First-principles data

Crystal & Symmetry & Theory & Result \\
\hline
TlAgB$_{2}$Cl$_{8}$ & R$\bar{3}$, no. 148 & r²SCAN+rVV10 & electron effective mass for density of states calculations 1.1 mₑ; CB effective density of states at room temperature 2.8e+19 cm^-3; energy separation to the next conduction band 0.70 eV; hole effective mass 4.7 mₑ; m$_{dh}$* 9.3 mₑ; valence-band effective DOS at room temperature 7.1e+20 cm^-3 \\
Rb2Pu3O8(SeO3)2 & P-1 & r2SCAN meta-GGA & electron effective mass for density of states calculations 13 mₑ; CB effective density of states at room temperature 1.2e+21 cm^-3; energy separation to the next conduction band of the same spin 0.21 eV; separation between the spin-up and spin-down conduction band minima 0.44 eV; hole effective mass 7.6 mₑ; m$_{dh}$* 5.3 mₑ \\
Na5FeF8 & Cmmm & r²SCAN+U & electron effective mass for density of states calculations 39 mₑ; CB effective density of states at room temperature 6.1e+21 cm^-3; energy separation to the next conduction band of the same spin 0.00 eV; separation between the spin-up and spin-down conduction band minima 2.63 eV; hole effective mass 21 mₑ; m$_{dh}$* 11 mₑ \\
KRhF$_{4}$ & C2/c, no. 15 & r2SCAN meta-GGA & electron effective mass for density of states calculations 6.5 mₑ; CB effective density of states at room temperature 4.2e+20 cm^-3; energy separation to the next conduction band 0.80 eV; hole effective mass 7.4 mₑ; m$_{dh}$* 18 mₑ; valence-band effective DOS at room temperature 1.9e+21 cm^-3 \\
C$_{13}$H$_{21}$NaO$_{4}$ & P1, no. 1 & r²SCAN+rVV10 & electron effective mass for density of states calculations 3.7 mₑ; CB effective density of states at room temperature 1.8e+20 cm^-3; energy separation to the next conduction band 0.00 eV; hole effective mass 32 mₑ; m$_{dh}$* 11 mₑ; valence-band effective DOS at room temperature 9e+20 cm^-3 \\
Na$_{4}$Y$_{3}$NpSe$_{8}$ & R$\bar{3}$m, no. 166 & r²SCAN+rVV10 & electron effective mass for density of states calculations 1.1 mₑ; CB effective density of states at room temperature 2.8e+19 cm^-3; energy separation to the next conduction band of the same spin 0.00 eV; hole effective mass 1.6 mₑ; m$_{dh}$* 4.8 mₑ; valence-band effective DOS at room temperature 2.7e+20 cm^-3 \\
Sr$_{2}$Mn$_{2}$O$_{4}$Se & Pnma, no. 62 & r2SCAN meta-GGA & electron effective mass for density of states calculations 3.1 mₑ; CB effective density of states at room temperature 1.4e+20 cm^-3; energy separation to the next conduction band of the same spin 0.11 eV; hole effective mass 0.87 mₑ; m$_{dh}$* 2.2 mₑ; valence-band effective DOS at room temperature 8.1e+19 cm^-3 \\
CuMg30CrO32 & P4/mmm & r²SCAN+U & electron effective mass for density of states calculations 12 mₑ; CB effective density of states at room temperature 1.1e+21 cm^-3; energy separation to the next conduction band of the same spin 0.28 eV; separation between the spin-up and spin-down conduction band minima 0.79 eV; m$_{dh}$* 11 mₑ; valence-band effective DOS at room temperature 9.8e+20 cm^-3 \\
Na4CuPoO6 & C2/c & r2SCAN meta-GGA & electron effective mass for density of states calculations 0.72 mₑ; CB effective density of states at room temperature 1.5e+19 cm^-3; energy separation to the next conduction band of the same spin 0.45 eV; hole effective mass 34 mₑ; m$_{dh}$* 15 mₑ; valence-band effective DOS at room temperature 1.4e+21 cm^-3 \\
Rb$_{2}$PtF$_{4}$ & P4/mmm, no. 123 & r2SCAN meta-GGA & electron effective mass for density of states calculations 5.2 mₑ; CB effective density of states at room temperature 3e+20 cm^-3; energy separation to the next conduction band 2.19 eV; hole effective mass 1.2 mₑ; m$_{dh}$* 9.1 mₑ; valence-band effective DOS at room temperature 6.8e+20 cm^-3 \\
C$_{18}$H$_{20}$N$_{2}$NiO$_{4}$ & P$\bar{1}$, no. 2 & r²SCAN+rVV10 & electron effective mass for density of states calculations 23 mₑ; CB effective density of states at room temperature 2.8e+21 cm^-3; energy separation to the next conduction band 0.31 eV; hole effective mass 6.3 mₑ; m$_{dh}$* 8.9 mₑ; valence-band effective DOS at room temperature 6.6e+20 cm^-3 \\
WMo$_{2}$Te$_{4}$Se$_{2}$ & P3m1, no. 156 & r²SCAN+rVV10 & electron effective mass for density of states calculations 1.5 mₑ; CB effective density of states at room temperature 4.4e+19 cm^-3; energy separation to the next conduction band 0.90 eV; hole effective mass 0.79 mₑ; m$_{dh}$* 1.5 mₑ; valence-band effective DOS at room temperature 4.5e+19 cm^-3 \\